{"compound": "the second transition state in the aqueous cleavage of the Si-O bond of Si(NH2)3-OSiH3 (a cluster model of silicon oxynitride) by HF2⁻ with NH4⁺", "system": "3 further explicit waters, etchant at 1 mol/L, its parts already together, associative path; at this point: H transfer", "method": "B3LYP-D4/C-PCM", "Si-O distance (bond to the leaving group) [Å]": 1.670, "magnitude of the imaginary frequency [cm-1]": 1078}
{"compound": "intermediate in the aqueous cleavage of the Si-O bond of Si(NH2)3-OSiH3 (a cluster model of silicon oxynitride) by OH⁻ with N(CH3)4⁺", "system": "3 further explicit waters, etchant at 1 mol/L, its parts already together, associative path; at this point: adduct", "method": "B3LYP-D4/C-PCM", "Si-O distance (bond to the leaving group) [Å]": 1.802}
{"compound": "the second intermediate in the aqueous cleavage of the Si-O bond of Si(NH2)(OH)2-OSiH3 (a cluster model of silicon oxynitride) by OH⁻ with N(CH3)4⁺", "system": "3 further explicit waters, etchant at 1 mol/L, its parts already together, associative path; at this point: adduct", "method": "B3LYP-D4/C-PCM", "Si-O distance (bond to the leaving group) [Å]": 1.744}
{"compound": "third transition state in the aqueous cleavage of the Si-O bond of Si(OSi(OH)3)F2-OSi(OH)3 (a cluster model of SiO2) by HF2⁻", "system": "3 further explicit waters, etchant at 1 mol/L, associative path; at this point: H transfer", "method": "B3LYP-D4/C-PCM", "Si-O distance (bond to the leaving group) [Å]": 1.872, "magnitude of the imaginary frequency [cm-1]": 584}
{"compound": "second transition-state structure for breaking the Si-O bond between Si(OSiH3)F2 and OSiH3 in a SiO2 cluster model through acid hydrolysis by H3O⁺ in aqueous solution", "system": "6 further explicit waters, etchant at 1 mol/L, associative path; at this point: H transfer", "method": "B3LYP-D4/C-PCM", "Si-O distance (bond to the leaving group) [Å]": 1.647, "magnitude of the imaginary frequency [cm-1]": 447}
{"compound": "intermediate of the gas-phase reaction Hf(CH3O)3Cp + SiH(OSiH3)3 → HfH(CH3O)2Cp + Si(OCH3)(OSiH3)3", "system": "singlet, with both the old and the new bonds; second reactant: a molecular model of a hydride; surface modeled: silica", "method": "ωB97X-D3(BJ)", "Si-O distance (bond that the reaction forms) [Å]": 1.83, "Si-O Mayer bond order (bond that the reaction forms)": 0.67}
{"compound": "third saddle point along the H3PO4-promoted aqueous hydrolysis of the Si-O bond of SiF3-OSiF3 (cluster model for SiO2)", "system": "3 further explicit waters, etchant at 1 mol/L, associative path; at this point: Si-O breaks and H transfer", "method": "B3LYP-D4/C-PCM", "Si-O distance (bond to the leaving group) [Å]": 2.265, "magnitude of the imaginary frequency [cm-1]": 416}
{"compound": "second transition state in the aqueous cleavage of the Si-O bond of Si(CH2CH2CF3)(CH3)2-OSiH3 (a cluster model of a silylated oxide or low-k film) by OH⁻", "system": "3 further explicit waters, etchant at 1 mol/L, associative path; at this point: Si-O breaks", "method": "B3LYP-D4/C-PCM", "Si-O distance (bond to the leaving group) [Å]": 2.335, "magnitude of the imaginary frequency [cm-1]": 106}